Calculated properties

DFT-r2SCAN run on Rh₆BaB₄ (#191) finished: fraction of the positive contribution to thermal expansion canceled by modes with negative Grüneisen parameters at room temperature (r2SCAN) = 0.00 %, direction-averaged CLTE at room temperature (full QHA with r2SCAN) = 8.7 10⁻⁶/K
DFT-r2SCAN run on chalcopyrite-type ZnGeP₂ finished: fraction of the positive contribution to thermal expansion canceled by modes with negative Grüneisen parameters at room temperature (r2SCAN) = 1 %, direction-averaged CLTE at room temperature (full QHA with r2SCAN) = 6.5 10⁻⁶/K, largest principal thermal expansion coefficient at room temperature calculated with r2SCAN = 7.1 10⁻⁶/K, lowest linear thermal expansion coefficient in any direction at room temperature (r2SCAN) = 4.9 10⁻⁶/K, lowest axial thermal expansion coefficient α_min at room temperature from r²SCAN = 4.9 10⁻⁶/K; vs measured: linear thermal expansion coefficient = 7.8 10⁻⁶/K (tetragonal, single crystal, along a)
DFT-r2SCAN run on Al₄ZrC₄ (#164) finished: fraction of the positive contribution to thermal expansion canceled by modes with negative Grüneisen parameters at room temperature (r2SCAN) = 0.00 %, direction-averaged CLTE at room temperature (full QHA with r2SCAN) = 5.9 10⁻⁶/K
DFT-r2SCAN run on Sc₃BiTe₂ (#71) finished: fraction of the positive contribution to thermal expansion canceled by modes with negative Grüneisen parameters at room temperature (r2SCAN) = 0.00 %, direction-averaged CLTE at room temperature (full QHA with r2SCAN) = 15.5 10⁻⁶/K
DFT-r2SCAN run on AlB2-type YB₂ finished: fraction of the positive contribution to thermal expansion canceled by modes with negative Grüneisen parameters at room temperature (r2SCAN) = 0.00 %, direction-averaged CLTE at room temperature (full QHA with r2SCAN) = 6.8 10⁻⁶/K, r2SCAN thermal pressure coefficient between 300 and 1000 K = 4.11 MPa/K; vs measured: linear thermal expansion coefficient = 8.5 10⁻⁶/K (AlB2 type, along c, 293 to 873 K)
DFT-r2SCAN run on AlFe₄Y (#216) finished: fraction of the positive contribution to thermal expansion canceled by modes with negative Grüneisen parameters at room temperature (r2SCAN) = 0.00 %, direction-averaged CLTE at room temperature (full QHA with r2SCAN) = 12.0 10⁻⁶/K
DFT-r2SCAN run on Zn₄YCa₃ (#123) finished: fraction of the positive contribution to thermal expansion canceled by modes with negative Grüneisen parameters at room temperature (r2SCAN) = 0.00 %, direction-averaged CLTE at room temperature (full QHA with r2SCAN) = 19.1 10⁻⁶/K, E·⟨α_L⟩² (⟨α_L⟩ from r2SCAN at room temperature) = 22.0 J/(m³ K²)
DFT-r2SCAN run on Rh₂LaP₂ (#129) finished: fraction of the positive contribution to thermal expansion canceled by modes with negative Grüneisen parameters at room temperature (r2SCAN) = 0.00 %, direction-averaged CLTE at room temperature (full QHA with r2SCAN) = 11.5 10⁻⁶/K
DFT-r2SCAN run on Cs2Li2GeO4 (P-1) finished: fraction of the positive contribution to thermal expansion canceled by modes with negative Grüneisen parameters at room temperature (r2SCAN) = 0.00 %, direction-averaged CLTE at room temperature (full QHA with r2SCAN) = 20.1 10⁻⁶/K, E·⟨α_L⟩² (⟨α_L⟩ from r2SCAN at room temperature) = 17.4 J/(m³ K²)
DFT-r2SCAN run on zinc-blende BP finished: fraction of the positive contribution to thermal expansion canceled by modes with negative Grüneisen parameters at room temperature (r2SCAN) = 0.00 %, direction-averaged CLTE at room temperature (full QHA with r2SCAN) = 3.2 10⁻⁶/K, largest principal thermal expansion coefficient at room temperature calculated with r2SCAN = 3.1 10⁻⁶/K, lowest linear thermal expansion coefficient in any direction at room temperature (r2SCAN) = 3.1 10⁻⁶/K, lowest axial thermal expansion coefficient α_min at room temperature from r²SCAN = 3.1 10⁻⁶/K; vs measured: linear thermal expansion coefficient = 3.65 10⁻⁶/K (zincblende)
DFT-r2SCAN run on zinc-blende InN finished: fraction of the positive contribution to thermal expansion canceled by modes with negative Grüneisen parameters at room temperature (r2SCAN) = 12 %, direction-averaged CLTE at room temperature (full QHA with r2SCAN) = 3.9 10⁻⁶/K; vs measured: InN (wurtzite, P63mc): linear thermal expansion coefficient = 3.8 10⁻⁶/K (298 K)
DFT-r2SCAN run on Rh₂CaO₄ (#62) finished: fraction of the positive contribution to thermal expansion canceled by modes with negative Grüneisen parameters at room temperature (r2SCAN) = 0.00 %, direction-averaged CLTE at room temperature (full QHA with r2SCAN) = 7.2 10⁻⁶/K
DFT-r2SCAN run on Sn₅Mn₈ (#62) finished: fraction of the positive contribution to thermal expansion canceled by modes with negative Grüneisen parameters at room temperature (r2SCAN) = 0.00 %, direction-averaged CLTE at room temperature (full QHA with r2SCAN) = 19.2 10⁻⁶/K, E·⟨α_L⟩² (⟨α_L⟩ from r2SCAN at room temperature) = 33.4 J/(m³ K²)
DFT-r2SCAN run on Li₂Cs₂SiO₄ (#2) finished: fraction of the positive contribution to thermal expansion canceled by modes with negative Grüneisen parameters at room temperature (r2SCAN) = 0.00 %, direction-averaged CLTE at room temperature (full QHA with r2SCAN) = 20.7 10⁻⁶/K, E·⟨α_L⟩² (⟨α_L⟩ from r2SCAN at room temperature) = 20.0 J/(m³ K²)
DFT-r2SCAN run on Rh₄NiCa₂B₄ (#69) finished: fraction of the positive contribution to thermal expansion canceled by modes with negative Grüneisen parameters at room temperature (r2SCAN) = 0.00 %, direction-averaged CLTE at room temperature (full QHA with r2SCAN) = 8.8 10⁻⁶/K, thermally induced film stress on silicon per unit temperature difference (from the r2SCAN expansion coefficient) = 1.87 MPa/K
DFT-r2SCAN run on Be₂SrN₂ (#140) finished: fraction of the positive contribution to thermal expansion canceled by modes with negative Grüneisen parameters at room temperature (r2SCAN) = 2 %, direction-averaged CLTE at room temperature (full QHA with r2SCAN) = 10.2 10⁻⁶/K, thermoelastic relaxation strength at room temperature (r2SCAN) = 11.13 parts per thousand